{"formula": "Mg4IrAuIn2", "sg": "P-6m2", "xc": "MACE-MPA-0 (machine-learned potential)", "C44 [GPa]": 26.07, "Poisson's ratio (Voigt–Reuss–Hill average)": 0.351, "longitudinal sound speed in the polycrystalline material [km/s]": 3.754, "speed of sound (shear waves, polycrystal) [km/s]": 1.797, "Debye temperature (elastic) [K]": 219.9}